Within ωB97M-V//ωB97X-D3(BJ), gaseous AlI2 (name: aluminium diiodide) is found to have a Al 3s share of the extra electron's orbital in the relaxed anion of 42 %, a I 5p share of the extra electron's orbital in the relaxed anion of 37 %, a Al 3p share of the extra electron's orbital in the relaxed anion of 17 % and a root-mean-square radius of the extra electron's orbital in the relaxed anion of 2.4 Å.
gaseous AlMe(OSiMe3) (name: methyl(trimethylsiloxo)aluminium) was studied in ωB97M-V//ωB97X-D3(BJ), where its Al 3s share of the extra electron's orbital in the relaxed anion equals 38 %, its Al 3p share of the extra electron's orbital in the relaxed anion equals 33 %, its C 2p share of the extra electron's orbital in the relaxed anion equals 11 %, its share of the extra electron's orbital in the relaxed anion that lies outside the free atoms' occupied shells equals 6 % and its root-mean-square radius of the extra electron's orbital in the relaxed anion equals 2.1 Å.
gaseous Al(NMe2)2 (name: bis(dimethylamido)aluminium) was studied in ωB97M-V//ωB97X-D3(BJ), where its Al 3s share of the extra electron's orbital in the relaxed anion equals 41 %, its Al 3p share of the extra electron's orbital in the relaxed anion equals 34 %, its N 2p share of the extra electron's orbital in the relaxed anion equals 11 %, its share of the extra electron's orbital in the relaxed anion that lies outside the free atoms' occupied shells equals 5 % and its root-mean-square radius of the extra electron's orbital in the relaxed anion equals 2.1 Å.
Within ωB97M-V//ωB97X-D3(BJ), gaseous AlBr2 (name: aluminium dibromide) is found to have a Al 3s share of the extra electron's orbital in the relaxed anion of 49 %, a Br 4p share of the extra electron's orbital in the relaxed anion of 30 %, a Al 3p share of the extra electron's orbital in the relaxed anion of 17 %, a share of the extra electron's orbital in the relaxed anion that lies outside the free atoms' occupied shells of 5 % and a root-mean-square radius of the extra electron's orbital in the relaxed anion of 2.2 Å.
gaseous AlF(OH)2 (name: fluorodihydroxoaluminium) was studied in ωB97M-V//ωB97X-D3(BJ), where its Al 3s share of the extra electron's orbital in the relaxed anion equals 35 %, its Al 3p share of the extra electron's orbital in the relaxed anion equals 27 %, its O 2p share of the extra electron's orbital in the relaxed anion equals 11 %, its share of the extra electron's orbital in the relaxed anion that lies outside the free atoms' occupied shells equals 19 % and its root-mean-square radius of the extra electron's orbital in the relaxed anion equals 2.3 Å.
gaseous AlCl2(OSiMe3) (name: dichloro(trimethylsiloxo)aluminium) was studied in ωB97M-V//ωB97X-D3(BJ), where its Al 3s share of the extra electron's orbital in the relaxed anion equals 35 %, its Al 3p share of the extra electron's orbital in the relaxed anion equals 35 %, its Cl 3p share of the extra electron's orbital in the relaxed anion equals 16 %, its share of the extra electron's orbital in the relaxed anion that lies outside the free atoms' occupied shells equals 7 % and its root-mean-square radius of the extra electron's orbital in the relaxed anion equals 2.0 Å.
Within ωB97M-V//ωB97X-D3(BJ), gaseous Al(SH)2 (name: bis(sulfanyl)aluminium) is found to have a Al 3s share of the extra electron's orbital in the relaxed anion of 45 %, a S 3p share of the extra electron's orbital in the relaxed anion of 25 %, a Al 3p share of the extra electron's orbital in the relaxed anion of 24 %, a share of the extra electron's orbital in the relaxed anion that lies outside the free atoms' occupied shells of 6 % and a root-mean-square radius of the extra electron's orbital in the relaxed anion of 2.2 Å.
gaseous AlOBr (name: bromooxoaluminium) was studied in ωB97M-V//ωB97X-D3(BJ), where its Al 3s share of the extra electron's orbital in the relaxed anion equals 42 %, its O 2p share of the extra electron's orbital in the relaxed anion equals 19 %, its Al 3p share of the extra electron's orbital in the relaxed anion equals 16 %, its Br 4p share of the extra electron's orbital in the relaxed anion equals 13 %, its share of the extra electron's orbital in the relaxed anion that lies outside the free atoms' occupied shells equals 9 % and its root-mean-square radius of the extra electron's orbital in the relaxed anion equals 2.1 Å.